Calculated properties

Formula	Space group	Case	Method	Remark	Density of electronic states g(E) within roughly 0.4 eV on either side of the Fermi level [states/eV per atom]	Spin polarization near the Fermi level [%]	Total spin magnetic moment of the cell [Bohr magnetons]	Maximum spin magnetic moment on a single atom [Bohr magnetons]
EuFe2P2	I4/mmm	neutral P vacancy, 25-atom cell	r²SCAN	doubtful	1.175	56.23	38.35	6.404